Q: What does PBE give for V₃TiO₆ (R3, no. 146)?
A: The total magnetic moment per atom is 0.13 μB per atom.

Q: What does AM05 give for ordered BaZr₀.₅Ti₀.₅O₃ (Pmm2, no. 25) (-0.75% biaxial strain in the (001) plane) (remark: doubtful)?
A: The mh* (harmonic average over directions) is 1.299 m_0.

Q: What does r2SCAN give for PbInCo₄Fe₂ (R3̄m, no. 166)?
A: The largest atomic spin magnetic moment is 3.090 Bohr magnetons.

Q: What does r2SCAN give for GeSi₂ (P3m1, no. 156)?
A: The volume per atom is 20.9 A^3/atom.

Task: estimate the MACE-MPA-0 (machine-learned potential) result for Al₂InAs₂Sb (Imm2, no. 44) (-3% uniaxial strain along [001]).
Answer: volume per atom 27.0 A^3/atom

Task: estimate the PBE+D3(BJ) result for ordered InTe₀.₅Se₀.₂₅S₀.₂₅ (P3m1, no. 156) (remark: without LO-TO splitting).
Answer: ω_max(Γ) 232 cm⁻¹

Task: estimate the SevenNet-l3i5 (machine-learned potential) result for Co₇Fe (P6̄m2, no. 187) (-0.8% biaxial strain in the (0001) plane).
Answer: E_strained − E_unstrained 1.070 meV/atom and mean in-plane stress σ∥ (positive = tensile) -1.933 GPa

Task: estimate the PBEsol result for GaNa₃O₃ (C2/m, no. 12).
Answer: calculated density 3.266 g/cm3, mean nearest-neighbour (NN) spacing 2.024 Å, lattice constant a 6.443 Å, unit-cell parameter b 10.20 Å, c lattice constant 5.838 Å and lattice angle β of the conventional cell 98.37 °